First-principles data

Compound & Space group & System & Theory & Adsorption energy of CO by HSE06+D4 [eV] \\
\hline
10H-zinc sulfide & - & (11-20) face & the study of adsorption in HSE06+D4 (starting from r2SCAN's structures) & -0.43 \\
LiCu3Ti2O6 & #12 & (100) face, slab: large & the study of adsorption in HSE06+D4 (starting from r2SCAN's structures) & -0.36 \\
AgCu2TaS4 & P-42m & (001) surface, slab: large & the study of adsorption in HSE06+D4 (starting from r2SCAN's structures) & -0.94 \\
BeSnP2 & #122 & (110) face, slab: large & the study of adsorption in HSE06+D4 (starting from r2SCAN+rVV10's structures) & -0.78 \\
La4Pd2ThTe8 & P21 & (101) surface, slab: large & the study of adsorption in HSE06+D4 (starting from r2SCAN+rVV10's structures) & -1.02 \\
Na2HfTe3 & C2/m & (131) surface, slab: large & the study of adsorption in HSE06+D4 (starting from r2SCAN+rVV10's structures) & -0.76 \\
Ca3HfP2Se2 & #166 & (01-18) face, slab: large & the study of adsorption in HSE06+D4 (starting from r2SCAN+rVV10's structures) & -0.85 \\
LaYCu2O2Se2 & #51 & (001) face, slab: large & the study of adsorption in HSE06+D4 (starting from r2SCAN's structures) & -0.83 \\
NaCuReCl6 & #4 & (001) face, slab: large & the study of adsorption in HSE06+D4 (starting from r2SCAN+rVV10's structures) & -0.80 \\
BeGeP2 & I-42d & (110) surface, slab: large & the study of adsorption in HSE06+D4 (starting from r2SCAN's structures) & -0.84 \\
AgCuReCl6 & P21 & (001) surface, slab: large & the study of adsorption in HSE06+D4 (starting from r2SCAN+rVV10's structures) & -0.80 \\
cobalt antimony sulfide & #29 & (010) face & the study of adsorption in HSE06+D4 (starting from r2SCAN+rVV10's structures) & -1.69 \\
Ca4HfP2Se3 & #166 & (10-110) face, slab: large & the study of adsorption in HSE06+D4 (starting from r2SCAN+rVV10's structures) & -0.83 \\
AgCuTa2O6 & #12 & (110) face, slab: large & the study of adsorption in HSE06+D4 (starting from r2SCAN's structures) & -0.45 \\
Ba3InAs3 & #62 & (100) face & the study of adsorption in HSE06+D4 (starting from r2SCAN's structures) & -0.57 \\
Ca4GeI4 & #12 & (001) face, slab: large & the study of adsorption in HSE06+D4 (starting from r2SCAN+rVV10's structures) & -0.42 \\
wolframite-type zinc molybdate & - & (010) face, slab: large & the study of adsorption in HSE06+D4 (starting from r2SCAN+rVV10's structures) & -0.35 \\
Pd2GaAlGe4Ir4Te6 & P21 & (100) surface, slab: large & the study of adsorption in HSE06+D4 (starting from r2SCAN+rVV10's structures) & -0.72 \\
rhenium tribromide & #11 & (110) face, slab: large & the study of adsorption in HSE06+D4 (starting from r2SCAN+rVV10's structures) & -0.43 \\
AgMg3PdVO4(PO4)2 & #15 & (110) face, slab: large & the study of adsorption in HSE06+D4 (starting from r2SCAN+rVV10's structures) & -0.99 \\
KBa2Pu2O6F & #36 & (100) face, slab: large & the study of adsorption in HSE06+D4 (starting from r2SCAN+rVV10's structures) & -0.94 \\
rutile palladium(II) fluoride & - & (101) face, slab: large & the study of adsorption in HSE06+D4 (starting from r2SCAN's structures) & -0.95 \\
Zn2Mo3O8 & #186 & (10-10) face, slab: large & the study of adsorption in HSE06+D4 (starting from r2SCAN+rVV10's structures) & -0.61 \\
K2ZrSnTe4 & #13 & (10-1) face, slab: large & the study of adsorption in HSE06+D4 (starting from r2SCAN+rVV10's structures) & -0.82 \\